Simulation summary

freestanding (112)-oriented tetragonal HfO$_{2}$ (P42/nmc) thin film with a thickness of 8 cation layers, orientation referred to a 3.6 Å × 3.6 Å × 5.2 Å cell, in-plane strain ε$_{xx}$ = ε$_{yy}$ = +1.5%, uncovered faces
functional: r2SCAN+rVV10
remark: not checked against measurements
parent-crystal energy at the film's strain, referenced to the bulk monoclinic P21/c phase at zero strain: 141.5 meV per cation

freestanding (110)-oriented tetragonal Hf$_{0.5}$Zr$_{0.5}$O$_{2}$ (P42/nmc) thin film with a thickness of 6 cation layers, indices for lattice parameters 3.6, 3.6 and 5.2 Å, cation planes alternately Hf and Zr, ε$_{biaxial}$ = -3%, pristine surfaces
functional: HSE06 on r2SCAN+rVV10 geometries
remark: not checked against measurements
parent-crystal energy at the film's strain, referenced to the bulk monoclinic P21/c phase at zero strain: 214.3 meV per cation